compound & case & theory & remark & log10(k$_{obs}$/s⁻¹) under pseudo-first-order conditions, 100 Pa co-reactant, 200 °C & log10(k$_{obs}$/s⁻¹) under pseudo-first-order conditions, 100 Pa co-reactant, 300 °C & log10(k$_{obs}$/s⁻¹) under pseudo-first-order conditions, 100 Pa co-reactant, 400 °C \\
\hline
the gas-phase reaction Ir(EtCp)(cod) + HF → IrF(cod) + EtCpH & cod: 1,5-cyclooctadiene & transition-state theory on r²SCAN-D4//PBE0-D3(BJ) & not checked against measurements; the saddle lies below the separated products; the barrier from the reactants' complex may be much higher & -7.8 & -4.7 & -2.5 \\
gas-phase reaction NiCp2 + HF → NiCpF + CpH & - & transition-state theory on PBE0-D3(BJ) & not checked against measurements; the saddle lies below the separated products; the barrier from the reactants' complex may be much higher & -2.8 & -1.6 & -0.8 \\
gas-phase reaction Rh(EtCp)(CO)2 + H2 → RhH(CO)2 + EtCpH & - & transition-state theory on ωB97M(2)//PBE0-D3(BJ) & not checked against measurements; the saddle lies below the separated products; oxidative addition wasn't searched & -14.6 & -11.4 & -9.2 \\
gas-phase reaction BiBr3 + H2O → BiBr2(OH) + HBr & - & transition-state theory on CCSD(T)//ωB97M-V & not checked against measurements; the saddle lies below the separated products; the barrier from the reactants' complex may be much higher & -3.6 & -2.4 & -1.6 \\